Simulation summary

At the r2SCAN level, Ti₂CrRh₉ intermetallic (space group P4/mmm) shows a formation energy of -0.49 eV per atom.
At the r²SCAN+U level, Fe₃OF₅ (space group C2/m) shows a m(O) of 0.28 Bohr magnetons.
According to HSE06, Ba₆As₂NSe (space group P2₁/c) has a calculated electronic band gap of 0.00 eV.
At the r²SCAN+rVV10 level, InCrTe4 (space group C2/m) shows a shear modulus G of 13.5 GPa, an elastic modulus of 36.9 GPa, a Poisson coefficient of 0.37, a crystal density of 6.67 g/cm³, a bulk modulus B of 46.7 GPa and a universal anisotropy index (5G_V/GR + KV/KR − 6) of 4.3.